First-principles data

CZr (Fm-3m), (210) surface plane, 15.8 Å slab model cleaved along a stepped path, 4.71 Å by 10.54 Å cell, C atom 1.87 Å deeper than the atom nearest the vacuum
functional: r²SCAN
q$_{Bader}$: -1.90 e
minimum C-Zr distance: 2.156 Å

AlN (F-43m), (100) surface plane, 19.7 Å thick slab, stepped cut, 6.18 × 6.18 Å surface cell, topmost Al atom
functional: r²SCAN
remark: may depend on the slab's thickness
q$_{Bader}$: 2.34 e
minimum Al-N distance: 1.78 Å

BaF$_{2}$ (Fm-3m), (100) surface plane, CaF2 prototype, stepped 15.5 Å slab in a 4.38 Å × 8.76 Å cell, the outermost F
functional: r²SCAN
q$_{Bader}$: -0.86 e
minimum F-Ba distance: 2.496 Å